Calculated properties

HCOOH(ads) → HCO(ads) + OH(ads) on Ru(10-15) at an acac precoverage of 1.8 nm⁻², 1.69 nm² cell, acac: acetylacetonate by rev-vdW-DF2 (remark: this method missed its lab check on clean surfaces' barriers; any barrier to entering the layer is left out) => transition-state level on the energy profile, with the gas-phase reactant as zero -1.12 eV
reaction chd* → cyclo[CH2CHCHCHCHCH]* + H* on Rh(111) precovered with 1.9 (Cp) per nm², 1.57 nm² cell, chd: 1,3-cyclohexadiene by r²SCAN+rVV10//rev-vdW-DF2 (remark: the same calculation in rev-vdW-DF2 missed its lab check on clean surfaces' barriers; any barrier to entering the layer is left out; the slab's lower magnetic state isn't used) => transition-state level on the energy profile, with the gas-phase reactant as zero -2.23 eV
HCOOH* dissociation to CHOH* + O* on CH2CHCH2/Mo(110) with 2.7 CH2CHCH2 species/nm², 1.12 nm² cell by RPBE//rev-vdW-DF2 (remark: any barrier to entering the layer is left out) => transition-state level on the energy profile, with the gas-phase reactant as zero 0.07 eV